First-principles data

compound	case	method	remark	result
(La + Ta)-doped rutile TiO$_{2}$ (8-f.u. cell, Ti sites substituted with 1 La and 1 Ta)	lowest-energy ordering found, stress-free lattice, symmetry P1, ideal rutile axes chosen so that a ≤ b, single domain, mechanically clamped response at 0 K	r²SCAN+rVV10 with PBEsol's Born charges and ε∞	this method missed its lab check; the rutile cell is partly reconstructed; the cell is polar, so this may be a frozen ferroelectric's response; undoped rutile TiO2 comes out much too soft	lowest principal static permittivity 16.0; middle principal static permittivity 48.3; highest principal static permittivity 51.1
rutile TiO$_{2}$ with 1 Ti replaced by Zn and 1 oxygen vacancy in a supercell of 8 formula units	most stable configuration found, fully relaxed cell, monoclinic Cm, parent rutile axes with a ≤ b, monodomain, constant strain, T = 0 K	r²SCAN+rVV10 with PBEsol's Born charges and ε∞	this method missed its lab check; the cell is polar, so this may be a frozen ferroelectric's response; undoped rutile TiO2 comes out much too soft	lowest principal static permittivity 56.4; middle principal static permittivity 66.6; highest principal static permittivity 95.9
rutile TiO$_{2}$ with 2 Ti replaced by Al and 1 oxygen vacancy in a supercell of 8 formula units	most stable candidate in the search, -1% biaxially strained (001) layer with Cm symmetry, rutile prototype axes with b ≥ a, monodomain at 0 K with no strain relaxation	PBEsol	the same calculation in r2SCAN+rVV10 missed its lab check; undoped rutile TiO2 comes out much too soft	lowest principal static permittivity 28.7; middle principal static permittivity 31.2; highest principal static permittivity 75.0
rutile TiO$_{2}$ with 3 Ti replaced by Hf in a supercell of 8 formula units	one quasi-random cell, stress-free, space group Imm2, the ideal rutile cell's axes a ≤ b, single domain at 0 K and fixed strain	r²SCAN+rVV10 with PBEsol's Born charges and ε∞	this method missed its lab check; the cell is polar, so this may be a frozen ferroelectric's response; undoped rutile TiO2 comes out much too soft	lowest principal static permittivity 41.5; middle principal static permittivity 75.4; highest principal static permittivity 77.7
perovskite SrTiO3 with 1 Hf for Ti in 4 formula units	(110) film at 0% biaxial strain, space group P1, pseudocubic axes a ≤ b, single domain at 0 K and fixed strain	r²SCAN+rVV10 with PBEsol's Born charges and ε∞	this method missed its lab check; for one orientation of the dopants; the cell is polar, so this may be a frozen ferroelectric's response; omits the quantum motion that keeps real SrTiO3 non-polar	lowest principal static permittivity 58.2; middle principal static permittivity 92.6; highest principal static permittivity 123
rutile TiO2 with 3 Ga for Ti and 1 interstitial Ga in 12 formula units	lowest arrangement found, stress-free, space group P1, the ideal rutile cell's axes a ≤ b, single domain at 0 K and fixed strain	LDA	the same calculation in r2SCAN+rVV10 missed its lab check; the rutile cell can't hold a distortion that may lower it; undoped rutile TiO2 comes out much too soft	lowest principal static permittivity 46.4; middle principal static permittivity 64.4; highest principal static permittivity 81.3
perovskite-phase SrTiO$_{3}$ with La occupying 1 of the Sr sites and N occupying 1 of the O sites in 4 formula units	lowest-energy configuration found, zero stress, space group P1, pseudocubic axes a ≤ b ≤ c, single-domain response at 0 K and constant strain	PBEsol	the same calculation in r2SCAN+rVV10 missed its lab check; the cell is polar, so this may be a frozen ferroelectric's response; omits the quantum motion that keeps real SrTiO3 non-polar	lowest principal static permittivity 120; middle principal static permittivity 189; highest principal static permittivity 266
Sr$_{4}$Ti$_{3}$O$_{10}$ in the Ruddlesden-Popper structure	(001) film clamped to the lattice of SrRuO3, space group Cmc21, the ideal Ruddlesden-Popper cell's axes a ≤ b, single domain at 0 K and fixed strain	PBEsol	the same calculation in r2SCAN+rVV10 missed its lab check; functionals disagree on whether it's polar; the cell is polar, so this may be a frozen ferroelectric's response; its symmetry isn't settled	lowest principal static permittivity 38.4; middle principal static permittivity 2090; lower bound on the highest principal static permittivity 1800
rutile-phase TiO$_{2}$ containing 1 La and 1 V in place of Ti atoms per 8 formula units	lowest-energy ordering found, stress-free lattice, symmetry P1, ideal rutile axes chosen so that a ≤ b, single domain, mechanically clamped response at 0 K	LDA	the same calculation in r2SCAN+rVV10 missed its lab check; the rutile cell is partly reconstructed; the cell is polar, so this may be a frozen ferroelectric's response; undoped rutile TiO2 comes out much too soft	lowest principal static permittivity 17.6; middle principal static permittivity 41.4; highest principal static permittivity 45.8
8-formula-unit anatase TiO$_{2}$ cell containing 1 Be_Ti and 2 F_O	stress-free P1 cell, most stable atomic arrangement found, axes from the ideal anatase lattice (a ≤ b), evaluated for a single domain at 0 K with strain clamped	PBEsol	the same calculation in r2SCAN+rVV10 missed its lab check; the cell is polar, so this may be a frozen ferroelectric's response	lowest principal static permittivity 22.7; middle principal static permittivity 40.7; highest principal static permittivity 54.7
perovskite-phase SrTiO$_{3}$ with 1 lanthanum and 1 sodium co-substituted for strontium in every 8 formula units	lowest arrangement found, stress-free, space group P-4m2, pseudocubic axes a ≤ b ≤ c, single domain at 0 K and fixed strain	LDA	the same calculation in r2SCAN+rVV10 missed its lab check; functionals disagree over twofold along one direction; functionals disagree on whether it's polar; omits the quantum motion that keeps real SrTiO3 non-polar	lowest principal static permittivity 283; middle principal static permittivity 550; highest principal static permittivity 550
rutile-structured TiO$_{2}$ with Ca-for-Ti and F-for-O substitutions (1 and 2, respectively, per 8-f.u. supercell)	lowest-energy ordering found, stress-free lattice, symmetry P1, ideal rutile axes chosen so that a ≤ b, single domain, mechanically clamped response at 0 K	PBEsol	the same calculation in r2SCAN+rVV10 missed its lab check; the cell is polar, so this may be a frozen ferroelectric's response; undoped rutile TiO2 comes out much too soft	lowest principal static permittivity 57.3; middle principal static permittivity 76.4; highest principal static permittivity 78.1